DFT results

Crystal; Functional; Remark; Result
CaZrO3(100) [Pnma] on top of La2Si2O7(011) [P21/c]; r2SCAN+rVV10 with HSE06 band edges; -; "valence band offset ΔEv (positive if lower in La2Si2O7) -0.07 eV; conduction band offset ΔEc (positive if lower in La2Si2O7) -1.39 eV"
Ga2O3(0001) [R-3c] on top of BaMg2P2(0001) [P-3m1]; r2SCAN+rVV10 with HSE06 band edges; -; "valence band offset ΔEv (positive if lower in BaMg2P2) -3.24 eV; conduction band offset ΔEc (positive if lower in BaMg2P2) -0.36 eV"
InP(110) [F-43m] on top of InGaP2(100) [P-4m2] [zincblende (110)]; r2SCAN+rVV10 with HSE06 band edges; not checked against measurements; "valence band offset ΔEv (positive if lower in InGaP2) 0.01 eV; conduction band offset ΔEc (positive if lower in InGaP2) -0.39 eV"
Si(110) [Fd-3m] on top of CuAlS2(110) [I-42d], fit 2; HSE06; not checked against measurements; "valence band offset ΔEv (positive if lower in CuAlS2) 1.31 eV; conduction band offset ΔEc (positive if lower in CuAlS2) -0.69 eV"